First-principles data

Within r2SCAN with HSE06's shift, As7P13Se80 glass (remark: a learned potential made the glass) is found to have an index of refraction at 1550 nm of 2.672. 49.5HfO2·40.7ZrO2·9.9Sc2O3 glass was studied in r2SCAN+rVV10 (remark: a learned potential made the glass), where its gravimetric density equals 7.284 g/cm³, its Young's modulus of elasticity equals 150 GPa, its average cation CN equals 6.52, its mean bond distance equals 2.122 Å and its formation energy E_f equals -3.72 eV/atom. Within r2SCAN+rVV10, 37.1La2O3·48.5TiO2·14.4Nb2O5 glass (remark: a learned potential made the glass) is found to have a gravimetric density of 5.441 g/cm³, a Young's modulus of elasticity of 91.6 GPa, an average cation CN of 6.51, a mean bond distance of 2.270 Å and a formation energy E_f of -3.50 eV/atom. amorphous Sb43Ge10Te47 was studied in r2SCAN with HSE06's shift (remark: a learned potential made the glass; this method failed a lab check: Tauc gap, between like materials), where its calculated Eg (Tauc) equals 0.420 eV. Within DFT (r2SCAN), Si19B38C43 glass (2.527 g/cm3) (remark: a learned potential made the glass) is found to have a low-frequency dielectric constant of 11.3. 23.4Al2O3·37.7SiO2·32.5GeO2·6.5Li2O glass was studied in r2SCAN+rVV10 (remark: a learned potential made the glass), where its gravimetric density equals 2.961 g/cm³, its Young's modulus of elasticity equals 76.0 GPa, its average cation CN equals 4.16, its mean bond distance equals 1.758 Å and its formation energy E_f equals -2.65 eV/atom. Within r2SCAN+rVV10, 50ZrO2·50TeO2 glass (remark: a learned potential made the glass) is found to have a gravimetric density of 5.341 g/cm³, a Young's modulus of elasticity of 71.3 GPa, an average cation CN of 5.16, a mean bond distance of 2.066 Å and a formation energy E_f of -2.37 eV/atom. amorphous Si60B21Al19 oxide was studied in r2SCAN+rVV10 (remark: a learned potential made the glass), where its gravimetric density equals 2.216 g/cm³, its Young's modulus of elasticity equals 61.3 GPa, its average cation CN equals 3.82, its mean bond distance equals 1.602 Å and its formation energy E_f equals -2.89 eV/atom.